First-principles data

a Si dangling bond (backed by three N) with P in place of the Si near the interface of SiO2 on Si3N4 (6.8 Å into the amorphous Si3N4 from interface 1) was studied in r²SCAN (remark: one site in one model; the glass itself may hold the carrier; the same calculation in HSE06 missed its lab check), where its trap energy ET − EV for the +2/0 transition, with respect to the a-Si3N4 valence band equals 0.97 eV and its trap energy ET − EV for the 0/-2 transition, with respect to the a-Si3N4 valence band equals 2.62 eV.